First-principles data

ordered In0.8Ga0.2As (I-4), (100) facet, 19.0 Å film by r2SCAN meta-GGA → IP 4.78 eV
Bi2Sb2Ga2Te9 (C2/m), sheet, 1 layer by SG4 → electron affinity χ 4.45 eV
barium palladium germanide BaPd3Ge (Imma), neutral vacancy on the palladium sublattice (site 2 of 2), 30-atom cell by DFT (PBEsol) → electronic DOS in a window of about ±0.4 eV centered on the Fermi energy 0.419 states/eV per atom
La3Ir2PtSn3 intermetallic (P-62m), (10-10) facet, 6.5 Å film by v2-sregTM → WF 2.63 eV
Cd6STe5 (C222), antimony-on-tellurium substitution (site 1 of 3), 1 in 20 by B3LYP (remark: doubtful) → computed widest DOS gap near the Fermi level EF 0.846 eV, computed E_gap (HOMO-LUMO) 0.846 eV
titanium tantalum germanide TiTa2Ge6 (C222) by PET-OMAD-S (machine-learned potential) → bulk modulus B 145 GPa
ordered Hf2.5Zr0.5Se4 (P1) by PET-MAD-S 1.6 (machine-learned potential) → average volume per atom 22.1 A^3/atom
Tl2CdSnCl6 (R3), In substituting for Sn, 1 in 4 by HSE06 hybrid DFT (remark: doubtful: a missing or small moment may come from starting with too little spin, or none) → computed widest DOS gap near the Fermi level EF 1.759 eV, computed E_gap (HOMO-LUMO) 0.000 eV
titanium niobium nickel germanide Ti4NbNi3Ge4 (Pm), gold-on-nickel substitution (3-fold site), 1 in 6 by MS0 (remark: doubtful: it includes the strain energy of another functional's geometry) → substitutional energy 0.21 eV
lithium calcium germanide Li2CaGe (Fm-3m), zinc-on-lithium substitution, 1 in 32 by r2SCAN meta-GGA → lattice parameter a 6.593 Å, avg. dopant–NN distance (8 neighbors) 2.856 Å, per-atom volume change ΔV/V0 0.123 %
Pt6Pd5Ga intermetallic (Immm), (001) facet, 17.5 Å film by mBEEF → WF 5.34 eV
manganese aluminum silicide Mn2AlSi (P4/mmm), (110) facet, 4.1 Å film by r2SCAN meta-GGA → electronic DOS in a window of about ±0.2 eV centered on the Fermi energy 0.668 states/eV per atom, spin polarization ratio near the Fermi energy -42.34 %, largest single-site spin moment (m_max) 3.425 μB
HfTiNbSn intermetallic (P4mm) by OFR2 (remark: doubtful: it includes the strain energy of another functional's geometry) → E_form -0.27 eV per atom
Nb2RhAu2 intermetallic (Immm), (001) facet, 14.3 Å film by PBEsol+DMFT → maximum long-time d-shell magnetic moment in the paramagnetic phase 0.206 μB, highest instantaneous on-site magnetic moment of the d electrons 1.772 μB, QP mass enhancement 1.158
AlCuSSe (Cc), (010) facet, 7.6 Å film by DFT-LDA → electron affinity χ 3.95 eV
titanium rhodium arsenide TiRhAs (F-43m), (110) facet, 6.2 Å film by N12-SX → electron affinity χ 3.69 eV
Pt2CuAl intermetallic (I4/mmm), (100) facet, 6.0 Å film by optB88-vdW (remark: doubtful: it includes the strain energy of another functional's geometry) → γ_surf 1.90 J/m²
MgTi2Mo intermetallic (P4/mmm), (110) facet, 4.5 Å film by WC (remark: doubtful: it includes the strain energy of another functional's geometry) → γ_surf 1.90 J/m²
ordered Sn1.5Si0.5GeN4 (Cm) by DD-PBE0 → computed energy gap 1.98 eV
ordered Zr0.8Ti0.2Zn (P4/mmm), (110) facet, 6.9 Å film by PET-OMAD-S (machine-learned potential) → γ_surf 1.81 J/m²
H4Na2NiO10Se2 (P-1), nitrogen-on-oxygen substitution (site 4 of 5), 1 in 20 by DFT (PBEsol) → substitutional energy 4.68 eV
BiGeSbTe4 (P2_1/m) by r2SCAN+rVV10 → E_form -0.15 eV per atom
Y2ScGaN4 (C2/m), neutral Sc-on-Ga antisite, 32-atom cell, from the pure elements by r2SCAN meta-GGA → formation enthalpy -4.32 eV
FInSe (C2/m), atomically thin sheet, 2 layers by rev-vdW-DF2 → cleaving energy 0.23 J/m²
magnesium gallium selenide (MgGa2Se4) (P-42m) by DFT (PBEsol) → C44 21.99 GPa, Poisson's ratio (Hill) 0.292, aggregate compressional wave velocity VP 3.816 km s⁻¹, transverse elastic wave velocity in the polycrystal 2.069 km s⁻¹, Debye characteristic temperature from elastic data 235.6 K
calcium copper antimonide CaCuSb (P6_3/mmc), (11-20) facet, 4.4 Å film by HSE03+SOC (remark: doubtful: it includes the strain energy of another functional's geometry) → γ_surf 0.80 J/m²
SeSr6Te5 (C2/m) by r2SCAN meta-GGA → lattice parameter a 8.130 Å, b 14.08 Å, cell length c 8.126 Å
strontium copper germanide SrCuGe (I4_1md), (110) facet, 4.6 Å film by HSE06 hybrid DFT (remark: doubtful: it includes the strain energy of another functional's geometry) → γ_surf 0.79 J/m²
Ti2TaRu3 intermetallic (Cmmm), (010) facet, 6.5 Å film by r2SCAN meta-GGA → WF 4.54 eV
zirconium iridium phosphide ZrIr5P (P4/mmm) by TASK → electronic DOS in a window of about ±0.4 eV centered on the Fermi energy 0.488 states/eV per atom
Mg8La intermetallic (I4/mmm), (110) facet, 13.6 Å film by r2SCAN meta-GGA → WF 3.43 eV
Al5As3Se3 (Pm), neutral vacancy on the selenium sublattice (2-fold site), 33-atom cell by RS-DDH → computed widest DOS gap near the Fermi level EF 2.092 eV, computed E_gap (HOMO-LUMO) 2.092 eV